Within HSEsol, the (001) surface of Ta4Mo (I4/mmm) (8.2 Å film) is found to have a calculated energy gap of 0.00 eV.
CoFe(110) surface (Pm-3m) (4.0 Å thin film) was studied in PBEsol+SOC, where its calculated energy gap equals 0.00 eV. As measured, bulk CoFe (phase not stated) has a band gap of 0 eV (metallic, no gap).